First-principles data

Compound & Space group & System & Functional & Result \\
\hline
Cs$_2$CdZrO$_4$ & I$\bar{4}$ & - & DFT (PBEsol) & bulk modulus 41 GPa \\
ordered Cd$_{0.2}$Hg$_{0.8}$Se$_{0.8}$Te$_{0.2}$ & I$\bar{4}$m2 & - & Stillinger-Weber (force field) & bulk modulus 49 GPa \\
ordered In$_{0.25}$Ga$_{0.75}$P$_{0.25}$As$_{0.75}$ & R3m & - & GFN1-xTB (tight binding) & lowest optical phonon at the zone centre (negative if imaginary) 29.53 cm⁻¹ \\
NbPt & Pmma & - & DFT-LDA & density of states within about 0.2 eV of the Fermi level 0.815 states/eV per atom; mean Fermi velocity 4.249 10⁵ m/s \\
Na2O & Pnma & - & DFT (PBEsol) & calculated smallest direct gap 1.910 eV \\
MgPt$_4$ZnSb & P4/mmm & - & HSE12+SOC & calculated band gap 0.00 eV \\
YScO$_4$ & Cm & under biaxial strain of +2% in the (010) plane & SOGGA & calculated smallest direct gap 3.327 eV \\
ScZnRhO$_4$ & Imma & under biaxial strain of +1.5% in the (100) plane & HISS & calculated band gap 3.66 eV \\